Within HSE06, rhombohedral TiTaCo₃Cu in R3m is found to have a density of states within about 0.4 eV of the Fermi energy of 0.649 states/eV per atom.
rhombohedral Mg₅ZnSc₃As₆ in R3 was studied in PBEsol, where its E_form equals -0.72 eV per atom.